CaMg2MnSe4 (Fmmm) by DFT (r2SCAN) -> largest local spin magnetic moment μ_spin 4.405 μ_B
NiNb2O6 (Cmmm) by N12 (remark: not the ground state) -> largest local spin magnetic moment μ_spin 1.490 μ_B
Ba2N2Ni (I4/mmm) by DFT (r2SCAN) -> largest local spin magnetic moment μ_spin 1.028 μ_B
Cl6Na2Os (R-3), -1% biaxial strain in the (0001) plane by HSE12s -> largest local spin magnetic moment μ_spin 1.688 μ_B
molybdenum tetrabromide (C2/m), +0.8% uniaxial strain along [001] by hybrid DFT (HSE06) -> largest local spin magnetic moment μ_spin 0.962 μ_B
MgMn4S4Te (I-4m2) by DFT (r2SCAN) -> largest local spin magnetic moment μ_spin 4.460 μ_B
CrF6Tl (R-3), +0.75% biaxial strain in the (0001) plane by DFT-PBEsol -> largest local spin magnetic moment μ_spin 2.707 μ_B, magnetocrystalline anisotropy energy (positive for an easy axis) -0.003 meV/atom, volumetric magnetocrystalline anisotropy K_mc (positive for easy axis, negative for easy plane) -0.040 MJ/m³, element-resolved orbital moment for the most magnetic element -0.044 μ_B, strain energy E_s -0.193 meV/atom, mean in-plane stress σ_∥ (positive = tensile) 0.226 GPa
BiFeO6SrTi (R3) by TASK (remark: not the ground state) -> largest local spin magnetic moment μ_spin 4.222 μ_B
CrF6Sb (R-3) by DFT (r2SCAN) -> largest local spin magnetic moment μ_spin 2.861 μ_B
Ni2O7PV (Cm), spins up-up-down by hybrid DFT (HSE06) -> largest local spin magnetic moment μ_spin 1.739 μ_B, energy relative to the FM-initialized state 0.135 meV per Ni atom
Mn3NbZn8 (P3m1), at 10 GPa by vdW-DF2 (remark: doubtful: the result may owe much to the strain of another method's geometry) -> largest local spin magnetic moment μ_spin 3.123 μ_B
Ni7CuN2 (P4/mmm), on the lattice of Mn7CuN2 by HSE12s -> largest local spin magnetic moment μ_spin 0.992 μ_B
CuF4Ge (C2/c) by r²SCAN0 -> largest local spin magnetic moment μ_spin 0.850 μ_B
FeNi2Pt2Si2 (C2/m), spins up-up-down by DFT-PBEsol -> largest local spin magnetic moment μ_spin 1.829 μ_B, N(E) within ~0.4 eV of E_F 0.789 states/eV per atom, spin polarization around the Fermi energy -11.04 %
Co3In2 (P4/mmm) by DFT-PBEsol -> largest local spin magnetic moment μ_spin 1.750 μ_B
Cu3Fe4O12Y (Im-3), spins up-up-down-down by hybrid DFT (HSE06) -> largest local spin magnetic moment μ_spin 1.019 μ_B